Computed values

At the DFT (r2SCAN) level, P3SiTi2 (P-4m2, tetragonal) shows a L* of 78, a CIELAB a* of -3, a b* coordinate in CIELAB colour space of 1 and a C* of 3.

At the r2SCAN+rVV10 shifted to the HSE06 gap level, hörnesite (Mg3(AsO4)2·8H2O) shows an absorption threshold for vertical transitions at α = 1 μm⁻¹ of 6.54 eV, a theoretical absorption onset relative to the band gap of 0.19 eV, an absorption threshold for vertical transitions at α = 10 μm⁻¹ of 7.28 eV, a 589 nm absorption coefficient due to k-conserving transitions of 0.00 per μm and a η_max of an ideal 0.5 μm thick solar cell (direct transitions only) of 0.0 %.

According to DFT (r2SCAN), the strontium zinc iridium oxide SrZnIrO5 (C2/c, monoclinic) has a Zn–O nearest-neighbor distance of 1.91 Å, an Ir–O nearest-neighbor distance of 1.92 Å and a Sr–O nearest-neighbor distance of 2.48 Å.

At the DFT (r2SCAN) level, the copper germanide Cu2Ge (I4/mmm, tetragonal) shows a magnitude of the Ge quadrupole coupling constant of 46.8 MHz and a highest-frequency Ge NQR line of 7.81 MHz.

According to hybrid DFT (HSE06), TiSn(PO4)2 (P21/m) has a theoretical electronic band gap of 3.1 eV.

At the r2SCAN+rVV10 level, Br6GeRbSc (P312, trigonal) shows an average QTAIM charge of Rb of 0.86 e, an average QTAIM charge of Sc of 1.92 e, an average QTAIM charge of Ge of 1.04 e and an average QTAIM charge of Br of -0.64 e.

At the DFT (r2SCAN) level, Zr3Ru4In (R-3m) shows an average QTAIM charge of Zr of 1.57 e, an average QTAIM charge of Ru of -1.26 e and an average QTAIM charge of In of 0.31 e.

According to DFT (r2SCAN), KNaTa2O6 (P4/mmm) has a m_h* (ab plane) of 2.0 m_0 and a m_h* along c of 2.0 m_0.